compound & system & method & remark & bond length I-Ta (to the surface) [Å] & height above the adsorbate-free surface's top heavy atom [Å] \\
\hline
distorted cubic TaN(100) without adsorbates & I atom (bonded to Ta of the surface) of reacted SiH2I2 (split into H2ISi (on Ta) and I (on Ta)), coverage 0.65 per nm² & r2SCAN+rVV10 & the thin slab distorts; the surface is metastable, as it has a lower form; other products may be lower & 2.82 & 2.2 \\